Calculated properties

Mn2FeCo (Pmmm) by DFT-r2SCAN (remark: doubtful: it includes the strain energy of another functional's geometry) => formation energy per atom 0.2 eV per atom
MoPtSe4 (P2/m) by MACE-MPA-0 (machine-learned potential) (remark: doubtful: it includes the strain energy of another functional's geometry) => formation energy per atom -0.3 eV per atom
BiAl3O6 (R3) by DFT-PBEsol => formation energy per atom -2.5 eV per atom
Al2AsP (P-4m2) by DFT-PBEsol => formation energy per atom -0.5 eV per atom